Simulation summary

tetragonal Au4FeMnZn2 [P4/mmm] was studied in PBEsol, where its theoretical VBM–CBM gap equals 0.00 eV.
Within r2SCAN+rVV10, GeSb6S10 [R-3m] (+3% biaxial strain in the (0001) plane, other dimensions held) is found to have a theoretical VBM–CBM gap of 0.39 eV.
In the lab, NbRu3 (phase not stated) shows a band gap of 0 eV (a metal, no gap). L12 NbRu3 [Pm-3m] was studied in PBEsol, where its theoretical VBM–CBM gap equals 0.00 eV.
Within HSE06, cubic Ba2O6SbTl [Fm-3m] (-3% biaxial strain parallel to (001)) is found to have a theoretical VBM–CBM gap of 1.46 eV.